| formula | space group | system | theory | remark | result |
|---|---|---|---|---|---|
| CoSi2 (cobalt disilicide) | Fm-3m, no. 225 | unsupported 0.75-nm-thick nanosheet with (110) faces, made, slab of 4 atomic layers, ordered F adlayer (5 atoms/nm²) on the top surface | PBEsol on rescaled r2SCAN geometries | this method missed its lab check on elements' work functions | electron work function W, mean of the top and bottom sides 5.31 eV |
| a-Al2O3 with a surface OH coverage of 7.2 per nm² | - | reaction C5H7O2* + H2 → Hacac + H* at a full inhibitor layer of acetylacetone (enol) (bound by Hacac + OH* → C5H7O2* + H2O; 3.6 per nm²), 1.11 nm² surface unit cell, gas-phase pressure of 10 Pa | transition-state theory on HSE06-D3(BJ)//r2SCAN+rVV10 | r2SCAN+rVV10 missed its lab check on layers' densities and losses; one patch of a glass that a learned potential made; the slab has a lower form | Ea(from adsorbed state, 250 °C) in the Arrhenius rate law 1.78 eV; log10[k(250 °C)/s⁻¹] for the adsorbed precursor state reacting -6.0; log10 of the back-reaction rate constant in s⁻¹ at 250 °C 12.7; log10 of the reaction probability at 250 °C -19.1 |
| Ir(111) with one Ir atom 2.2 Å below the surface replaced by W | - | - | rev-vdW-DF2 | - | signed vertical distance of W above the clean slab's top atoms -2.12 Å; off-site displacement of W 0.06 Å; shortest W–Ir distance 2.64 Å; Bader net atomic charge Q(W) 1.29 e; maximum displacement of the host atoms 0.04 Å |
| oxygen vacancy in TiN(001)/m-HfO2(010)/TiN(001) stack (+3.7 O/nm²) | - | in monoclinic HfO2, 7.0 Å from the outermost electrode layer at interface 1, site with 4 Hf nearest neighbours, areal density 9.4×10¹³ cm⁻² | HSE06 hybrid DFT | one site in one model; the charge is unsure | q at EF of the electrode 2 e |